First-principles data

[DFT (r2SCAN)] tungsten disilicide (WSi2) (I4/mmm), interstitial Cu diffusion (remark: not checked against measurements; may not be converged with the cell's size): solution energy at the highest saddle (against bulk Cu) = 6.64 eV
[RPBE on r2SCAN geometries] molybdenum disilicide (MoSi2) (I4/mmm), interstitial Sn diffusion (remark: not checked against measurements; may not be converged with the cell's size; a lower, disordered structure isn't counted): solution energy at the highest saddle (against bulk Sn) = 9.43 eV